DFT results

PBEsol ΔSCF on r²SCAN+rVV10 geometries run on bare Ta(110), Si atom (bonded to 2 N and 2 C) of intact adsorbed SiMe2(NMe2)2, coverage 0.81 per nm² (remark: its lab check passed, but had no case like this; at best metastable, as a reacted form is lower) finished: BE(Si 2p3/2) relative to the Fermi edge with single-line experimental calibration = 102.00 eV